Simulation summary

With r²SCAN, we obtain for Ba4Pb3O10 (space group I4/mmm) a G-modulus of 60 GPa and an E of 153 GPa.
Calculations on orthorhombic Tl3TiF6 (space group Immm) with r2SCAN+U yield a ΔEf of -2.6 eV/atom.